Computed values

| compound | symmetry | case | functional | remark | specific surface energy [J m⁻²] |
|---|---|---|---|---|---|
| Tl2HgSiTe4 | I-42m | (001) surface, 17.5 Å film | DFT (PBEsol) | - | 0.54 |
| YCu4P2(001) slab | #136 | 3.7 Å film | r2SCAN meta-GGA | - | 1.32 |
| Bi2InO4F(010) slab | #12 | 8.5 Å film | vdW-DF-cx | doubtful: it includes the strain energy of another functional's geometry | 1.40 |
| CaMgAl(10-10) slab | #189 | 6.8 Å film | SG4 | doubtful: it includes the strain energy of another functional's geometry | 0.99 |
| Pb4CdS5(001) slab | #71 | 10.3 Å film | HSE06 hybrid DFT | - | 0.64 |
| PdZn5(010) slab | #65 | 11.5 Å film | N12 | doubtful: it includes the strain energy of another functional's geometry | 1.20 |
| Sr2Pd3 | Cmce | (110) surface, 9.7 Å film | r2SCAN+D3(BJ)-ATM | - | 1.18 |
| trirutile zinc tantalate(001) slab | - | 18.3 Å film | DFT (PBEsol) | - | 2.03 |
| Sc2BiSbO8(010) slab | #65 | 6.9 Å film | DFT (PBEsol) | - | 0.56 |
| Ti4TaRu5(110) slab | #123 | 8.7 Å film | AM05 | doubtful: it includes the strain energy of another functional's geometry | 2.86 |
| ordered Ga0.6Al0.4P(010) slab | #44 | 9.6 Å film | r2SCAN meta-GGA | - | 0.89 |
| Ti3SiC(001) slab | #62 | 17.6 Å film | N12 | doubtful: it includes the strain energy of another functional's geometry | 2.71 |
| Sc2Co2Si(100) slab | #71 | 3.8 Å film | HISS | doubtful: it includes the strain energy of another functional's geometry | 1.81 |
| Ru3Co | P63/mmc | (10-10) surface, 4.6 Å film | r2SCAN meta-GGA | doubtful: it includes the strain energy of another functional's geometry | 2.94 |
| Ba2PtSi(010) slab | #38 | 7.5 Å film | PET-OMat-S (machine-learned potential) | - | 0.55 |
| BaPtZnIn(11-20) slab | #160 | 4.5 Å film | DFT (PBEsol) | - | 0.76 |
| ZrIrSi(100) slab | #62 | 6.5 Å film | HISS+SOC | doubtful: it includes the strain energy of another functional's geometry | 2.73 |
| Ta2Ge(101) slab | #140 | 4.0 Å film | DFT (PBEsol) | - | 2.19 |
| SrLaGe4(100) slab | #119 | 11.2 Å film | HSE06 hybrid DFT | doubtful: it includes the strain energy of another functional's geometry | 0.81 |
| Au2Sn(101) slab | #139 | 10.2 Å film | HSE06 hybrid DFT | doubtful: it includes the strain energy of another functional's geometry | 0.67 |
| Pd2PtGe2(100) slab | #36 | 5.7 Å film | HSEsol | doubtful: it includes the strain energy of another functional's geometry | 1.35 |
| PdNiAu6(100) slab | #139 | 10.1 Å film | r2SCAN meta-GGA | - | 1.25 |
| SrMg6La5(100) slab | #71 | 8.3 Å film | DFT (PBEsol) | - | 0.81 |
| AgCuGa4 | P4/mmm | (101) surface, 3.4 Å film | DFT (PBEsol) | - | 0.76 |